Calculated properties

HSE run on tetragonal PtTl₂SiS₄ (space group I4/mcm) finished: theoretical Eg^dir = 1.53 eV
r2SCAN+rVV10 run on orthorhombic PtK₂Te (space group Cmcm) finished: theoretical Eg^dir = 0.36 eV
HSE run on monoclinic LuO₂H (space group P2₁/m) finished: theoretical Eg^dir = 5.64 eV
HSE run on trigonal Rb₂W₃O₁₂Te (space group P31c) finished: theoretical Eg^dir = 4.12 eV
HSE run on trigonal BaSb₂O₆ (space group P3̄1m) finished: theoretical Eg^dir = 4.99 eV
HSE run on B3 BeSe finished: theoretical Eg^dir = 5.38 eV; vs experiment: smallest direct gap = 5.5 eV (zincblende, direct gap at zone centre)
HSE run on hexagonal TaHS₂ (space group P6₃/mmc) finished: theoretical Eg^dir = 2.82 eV
r²SCAN run on orthorhombic AuBeF₃ (space group I2₁2₁2₁) finished: theoretical Eg^dir = 1.48 eV
HSE run on orthorhombic HgBiCsSe₃ (space group Cmcm) finished: theoretical Eg^dir = 1.87 eV
HSE run on hexagonal Li₂KF₃ (space group P6̄2m) finished: theoretical Eg^dir = 8.35 eV
HSE run on TlIrCl6 (space group R-3m) finished: theoretical Eg^dir = 1.59 eV
HSE run on rhombohedral Ga₃GeS₃ (space group R3̄m) finished: theoretical Eg^dir = 0.77 eV